Within SCAN, B2 TiRu (Pm-3m) (+1.5% uniaxial strain along [111]) is found to have a density of states N(E) averaged over approximately E_F ± 0.2 eV of 0.210 states/eV per atom, an average electron speed at the Fermi level of 7.603 10⁵ m/s, a total energy per atom referenced to zero strain of 2.746 meV atom⁻¹ and a uniaxial stress (+ tensile, − compressive) of 3.761 GPa.